Task: estimate the optB88-vdW//rev-vdW-DF2 result for the reaction Rh(C2H4)2(acac)* → Rh(CH3C(O)CHC(CH2)O)(C2H4)2* + H* on Rh(111) precovered with 5.7 NH per nm² (1.57 nm² cell, acac: acetylacetonate) (remark: the same calculation in rev-vdW-DF2 missed its lab check on clean surfaces' barriers; the barrier may be far too high, as the path may not begin at the reactant's lowest pose; any barrier to entering the layer is left out).
Answer: energy of the transition state relative to the gas-phase reactant 0.05 eV

Task: estimate the optB88-vdW//rev-vdW-DF2 result for *HCOOH → *CHOH + *O on PF3*-precovered Mo(110), 3.6 PF3* nm⁻² (surface cell area 1.12 nm²) (remark: the same calculation in rev-vdW-DF2 missed its lab check on clean surfaces' barriers; any barrier to entering the layer is left out).
Answer: energy of the transition state relative to the gas-phase reactant -1.55 eV

Q: What does r²SCAN+rVV10//rev-vdW-DF2 give for CH3OH(ads) → CH3O(ads) + H(ads) on Ru(10-15) at an O precoverage of 8.9 nm⁻² (surface cell area 1.35 nm²) (remark: the same calculation in rev-vdW-DF2 missed its lab check on clean surfaces' barriers; the layer rearranges into a higher form than its reference, and a lower one may exist; the search may have missed a lower arrangement of the layer; any barrier to entering the layer is left out)?
A: The energy of the transition state relative to the gas-phase reactant is 0.33 eV.

Task: estimate the r²SCAN+rVV10//rev-vdW-DF2 result for *HCOOH → *COOH + *H on CO*-precovered Ir(111), 3.9 CO* nm⁻² (surface cell area 1.03 nm²) (remark: the same calculation in rev-vdW-DF2 missed its lab check on clean surfaces' barriers; any barrier to entering the layer is left out).
Answer: energy of the transition state relative to the gas-phase reactant -0.18 eV